DFT results

r²SCAN predicts that B1 Pd8 Sn2 (Immm) has an electric field gradient Vzz at Sn of -4.71 ×10²¹ V/m², an asymmetry parameter η of the Sn EFG tensor of 0.60, an electric field gradient Vzz at B of 1.64 ×10²¹ V/m², an asymmetry parameter η of the B EFG tensor of 0.22, an absolute value of eQV_zz/h at the boron nucleus of 1.61 MHz and a maximum boron nuclear quadrupole resonance (NQR) frequency of 0.813 MHz.

r²SCAN+rVV10 predicts that C1 Co1 Y2 (Immm) has an electric field gradient Vzz at C of -2.20 ×10²¹ V/m² and an asymmetry parameter η of the C EFG tensor of 0.12.

r²SCAN gives Ga1 In4 Mg3 (I4/mmm) an electric field gradient Vzz at In of 3.05 ×10²¹ V/m², an asymmetry parameter η of the In EFG tensor of 0.66, an absolute value of eQV_zz/h at the indium nucleus of 56.9 MHz, a maximum indium nuclear quadrupole resonance (NQR) frequency of 9.14 MHz, an electric field gradient Vzz at Ga of 1.50 ×10²¹ V/m² and an asymmetry parameter η of the Ga EFG tensor of 0.01.

r²SCAN gives Au3 Y1 Zn2 (P63/mmc) an electric field gradient Vzz at Y of -2.07 ×10²¹ V/m², an asymmetry parameter η of the Y EFG tensor of 0.00, an electric field gradient Vzz at Zn of 3.41 ×10²¹ V/m², an asymmetry parameter η of the Zn EFG tensor of 0.00, an absolute value of eQV_zz/h at the zinc nucleus of 10.1 MHz and a maximum zinc nuclear quadrupole resonance (NQR) frequency of 3.02 MHz.

r²SCAN predicts that La3AlSn (C2/m) has an electric field gradient Vzz at Al of -0.90 ×10²¹ V/m², an asymmetry parameter η of the Al EFG tensor of 0.83, an absolute value of eQV_zz/h at the aluminum nucleus of 3.21 MHz, a maximum aluminum nuclear quadrupole resonance (NQR) frequency of 0.872 MHz, an electric field gradient Vzz at Sn of -3.03 ×10²¹ V/m² and an asymmetry parameter η of the Sn EFG tensor of 0.63.

r²SCAN predicts that Pd2 Sr13 (P-1) has an electric field gradient Vzz at Pd of -0.51 ×10²¹ V/m², an asymmetry parameter η of the Pd EFG tensor of 0.26, an absolute value of eQV_zz/h at the palladium nucleus of 8.13 MHz and a maximum palladium nuclear quadrupole resonance (NQR) frequency of 2.41 MHz.

r²SCAN gives Au1 C1 Ni1 Y2 (P4/mmm) an electric field gradient Vzz at Y of -14.8 ×10²¹ V/m², an asymmetry parameter η of the Y EFG tensor of 0.03, an electric field gradient Vzz at Ni of -5.46 ×10²¹ V/m², an asymmetry parameter η of the Ni EFG tensor of 0.00, an absolute value of eQV_zz/h at the nickel nucleus of 21.4 MHz and a maximum nickel nuclear quadrupole resonance (NQR) frequency of 10.7 MHz.

r²SCAN gives As1 Cl1 O4 Th1 (C2/m) an electric field gradient Vzz at Th of 5.81 ×10²¹ V/m², an asymmetry parameter η of the Th EFG tensor of 0.24, an absolute value of eQV_zz/h at the thorium nucleus of 437 MHz, a maximum thorium nuclear quadrupole resonance (NQR) frequency of 130 MHz, an electric field gradient Vzz at As of 6.13 ×10²¹ V/m² and an asymmetry parameter η of the As EFG tensor of 0.53.

r²SCAN+U+rVV10 predicts that Cr1 I6 K2 Tl1 (R-3) has an electric field gradient Vzz at Cr of -0.053 ×10²¹ V/m², an asymmetry parameter η of the Cr EFG tensor of 0.28, an absolute value of eQV_zz/h at the chromium nucleus of 0.193 MHz, a maximum chromium nuclear quadrupole resonance (NQR) frequency of 0.098 MHz, an electric field gradient Vzz at I of 40.8 ×10²¹ V/m² and an asymmetry parameter η of the I EFG tensor of 0.02.

r²SCAN predicts that AlB2-type HoB2 has an electric field gradient Vzz at B of 0.33 ×10²¹ V/m², an asymmetry parameter η of the B EFG tensor of 0.00, an absolute value of eQV_zz/h at the boron nucleus of 0.328 MHz and a maximum boron nuclear quadrupole resonance (NQR) frequency of 0.164 MHz.

r²SCAN gives As1 Bi1 Hf2 (P63/mmc) an electric field gradient Vzz at Hf of -4.96 ×10²¹ V/m², an asymmetry parameter η of the Hf EFG tensor of 0.00, an absolute value of eQV_zz/h at the hafnium nucleus of 404 MHz, a maximum hafnium nuclear quadrupole resonance (NQR) frequency of 86.6 MHz, an electric field gradient Vzz at Bi of -8.77 ×10²¹ V/m² and an asymmetry parameter η of the Bi EFG tensor of 0.00.

r²SCAN+rVV10 predicts that La1 S1 Sb1 (P4/nmm) has an electric field gradient Vzz at La of -1.03 ×10²¹ V/m², an asymmetry parameter η of the La EFG tensor of 0.00, an absolute value of eQV_zz/h at the lanthanum nucleus of 5.11 MHz, a maximum lanthanum nuclear quadrupole resonance (NQR) frequency of 1.09 MHz, an electric field gradient Vzz at Sb of -41.9 ×10²¹ V/m² and an asymmetry parameter η of the Sb EFG tensor of 0.00.

r²SCAN gives Sc2Zr3Ni2 (C2/m) an electric field gradient Vzz at Sc of -1.00 ×10²¹ V/m², an asymmetry parameter η of the Sc EFG tensor of 0.53, an absolute value of eQV_zz/h at the scandium nucleus of 5.31 MHz, a maximum scandium nuclear quadrupole resonance (NQR) frequency of 1.11 MHz, an electric field gradient Vzz at Ni of 6.18 ×10²¹ V/m² and an asymmetry parameter η of the Ni EFG tensor of 0.44.

r²SCAN gives Al2 Au9 Ca1 (I41/amd) an electric field gradient Vzz at Ca of -0.62 ×10²¹ V/m², an asymmetry parameter η of the Ca EFG tensor of 0.00, an absolute value of eQV_zz/h at the calcium nucleus of 0.616 MHz, a maximum calcium nuclear quadrupole resonance (NQR) frequency of 0.132 MHz, an electric field gradient Vzz at Al of 1.07 ×10²¹ V/m² and an asymmetry parameter η of the Al EFG tensor of 0.86.

r²SCAN+U predicts that ZnVO3 (C2/c) has an electric field gradient Vzz at Zn of -3.24 ×10²¹ V/m², an asymmetry parameter η of the Zn EFG tensor of 0.19, an absolute value of eQV_zz/h at the zinc nucleus of 9.56 MHz and a maximum zinc nuclear quadrupole resonance (NQR) frequency of 2.85 MHz.

r²SCAN gives Mo1 Ni1 (Cmcm) an electric field gradient Vzz at Mo of 4.87 ×10²¹ V/m², an asymmetry parameter η of the Mo EFG tensor of 0.21, an absolute value of eQV_zz/h at the molybdenum nucleus of 2.59 MHz, a maximum molybdenum nuclear quadrupole resonance (NQR) frequency of 0.771 MHz, an electric field gradient Vzz at Ni of -0.63 ×10²¹ V/m² and an asymmetry parameter η of the Ni EFG tensor of 0.44.

r²SCAN predicts that Li1 Pb1 S3 Y1 (C2/m) has an electric field gradient Vzz at Li of -0.095 ×10²¹ V/m², an asymmetry parameter η of the Li EFG tensor of 0.30, an absolute value of eQV_zz/h at the lithium nucleus of 0.092 MHz, a maximum lithium nuclear quadrupole resonance (NQR) frequency of 0.047 MHz, an electric field gradient Vzz at Pb of 15.2 ×10²¹ V/m² and an asymmetry parameter η of the Pb EFG tensor of 0.11.

r²SCAN gives Ag1 Ge1 Hf1 O5 (C2/c) an electric field gradient Vzz at Ge of 5.06 ×10²¹ V/m², an asymmetry parameter η of the Ge EFG tensor of 0.28, an absolute value of eQV_zz/h at the germanium nucleus of 24.0 MHz and a maximum germanium nuclear quadrupole resonance (NQR) frequency of 3.97 MHz.

r²SCAN predicts that F6 Fr2 Pt1 (P-3m1) has an electric field gradient Vzz at Fr of 6.45 ×10²¹ V/m², an asymmetry parameter η of the Fr EFG tensor of 0.00, an electric field gradient Vzz at F of 21.4 ×10²¹ V/m² and an asymmetry parameter η of the F EFG tensor of 0.04.

r²SCAN gives Al1 Au6 Ti5 (Immm) an electric field gradient Vzz at Al of -0.75 ×10²¹ V/m², an asymmetry parameter η of the Al EFG tensor of 0.73, an absolute value of eQV_zz/h at the aluminum nucleus of 2.67 MHz and a maximum aluminum nuclear quadrupole resonance (NQR) frequency of 0.740 MHz.

r²SCAN+rVV10 gives Ag2 S1 Se2 Sn1 (Cmc21) an electric field gradient Vzz at S of -11.8 ×10²¹ V/m², an asymmetry parameter η of the S EFG tensor of 0.66, an absolute value of eQV_zz/h at the sulfur nucleus of 19.8 MHz and a maximum sulfur nuclear quadrupole resonance (NQR) frequency of 10.6 MHz.

r²SCAN+U gives K3 O8 P2 V1 (P-3m1) an electric field gradient Vzz at V of 7.80 ×10²¹ V/m², an asymmetry parameter η of the V EFG tensor of 0.09, an absolute value of eQV_zz/h at the vanadium nucleus of 9.80 MHz, a maximum vanadium nuclear quadrupole resonance (NQR) frequency of 2.10 MHz, an electric field gradient Vzz at P of -3.16 ×10²¹ V/m² and an asymmetry parameter η of the P EFG tensor of 0.00.

r²SCAN+U predicts that Cs2 F6 U1 (Immm) has an electric field gradient Vzz at Cs of -8.25 ×10²¹ V/m², an asymmetry parameter η of the Cs EFG tensor of 0.29, an absolute value of eQV_zz/h at the cesium nucleus of 0.684 MHz and a maximum cesium nuclear quadrupole resonance (NQR) frequency of 0.145 MHz.

r²SCAN+U gives BiPuO4 (I41/amd) an electric field gradient Vzz at Bi of -0.35 ×10²¹ V/m², an asymmetry parameter η of the Bi EFG tensor of 0.00, an absolute value of eQV_zz/h at the bismuth nucleus of 3.58 MHz, a maximum bismuth nuclear quadrupole resonance (NQR) frequency of 0.597 MHz, an electric field gradient Vzz at O of 1.49 ×10²¹ V/m² and an asymmetry parameter η of the O EFG tensor of 0.54.

r²SCAN predicts that Ce1 Ru1 Si3 (I4mm) has an electric field gradient Vzz at Ru of -3.93 ×10²¹ V/m², an asymmetry parameter η of the Ru EFG tensor of 0.08, an absolute value of eQV_zz/h at the ruthenium nucleus of 43.7 MHz and a maximum ruthenium nuclear quadrupole resonance (NQR) frequency of 13.1 MHz.

r²SCAN predicts that Mg2AgAl (Pmmm) has an electric field gradient Vzz at Al of -0.29 ×10²¹ V/m², an asymmetry parameter η of the Al EFG tensor of 0.49, an absolute value of eQV_zz/h at the aluminum nucleus of 1.03 MHz and a maximum aluminum nuclear quadrupole resonance (NQR) frequency of 0.296 MHz.

r²SCAN gives In3 N3 Ti4 Zr2 (C2/c) an electric field gradient Vzz at Zr of 3.70 ×10²¹ V/m², an asymmetry parameter η of the Zr EFG tensor of 0.27, an absolute value of eQV_zz/h at the zirconium nucleus of 15.8 MHz and a maximum zirconium nuclear quadrupole resonance (NQR) frequency of 4.66 MHz.

r²SCAN+U predicts that Ca1 F11 Pu2 (Ibam) has an electric field gradient Vzz at Ca of 1.80 ×10²¹ V/m², an asymmetry parameter η of the Ca EFG tensor of 0.20, an absolute value of eQV_zz/h at the calcium nucleus of 1.78 MHz and a maximum calcium nuclear quadrupole resonance (NQR) frequency of 0.379 MHz.

r²SCAN+rVV10 gives As1 Ga3 Te3 (Cm) an electric field gradient Vzz at As of 2.18 ×10²¹ V/m², an asymmetry parameter η of the As EFG tensor of 0.55, an absolute value of eQV_zz/h at the arsenic nucleus of 16.4 MHz and a maximum arsenic nuclear quadrupole resonance (NQR) frequency of 8.60 MHz.

r²SCAN gives Cs2 K1 Na1 Sn4 (Cmcm) an electric field gradient Vzz at Cs of 3.28 ×10²¹ V/m², an asymmetry parameter η of the Cs EFG tensor of 0.95, an absolute value of eQV_zz/h at the cesium nucleus of 0.272 MHz, a maximum cesium nuclear quadrupole resonance (NQR) frequency of 0.053 MHz, an electric field gradient Vzz at K of -1.19 ×10²¹ V/m² and an asymmetry parameter η of the K EFG tensor of 0.54.

r²SCAN gives SrZnGe2O6 (C2/c) an electric field gradient Vzz at Sr of 7.97 ×10²¹ V/m², an asymmetry parameter η of the Sr EFG tensor of 0.07, an absolute value of eQV_zz/h at the strontium nucleus of 58.8 MHz, a maximum strontium nuclear quadrupole resonance (NQR) frequency of 9.79 MHz, an electric field gradient Vzz at Zn of -8.59 ×10²¹ V/m² and an asymmetry parameter η of the Zn EFG tensor of 0.21.

r²SCAN gives Ag5 Pd1 Sc6 (Cmmm) an electric field gradient Vzz at Pd of 0.63 ×10²¹ V/m², an asymmetry parameter η of the Pd EFG tensor of 0.66, an absolute value of eQV_zz/h at the palladium nucleus of 10.0 MHz and a maximum palladium nuclear quadrupole resonance (NQR) frequency of 2.81 MHz.